DFT results

| compound | space group | theory | result |
|---|---|---|---|
| CaIn2PbBr6 | R3 | r2SCAN meta-GGA | length of lattice vector a 8.029 Å; lattice constant c 19.85 Å; density ρ 4.298 g cm⁻³; mean NN distance 2.988 Å; avg. distance from Br to its 4 NNs 3.152 Å |
| Ba₂RuCdO₆ | C2/m, no. 12 | LAK | density of states N(E) averaged over approximately EF ± 0.4 eV 0.360 states/eV per atom; degree of spin polarisation around EF 96.90 %; largest local spin magnetic moment μ_spin 1.553 μ_B |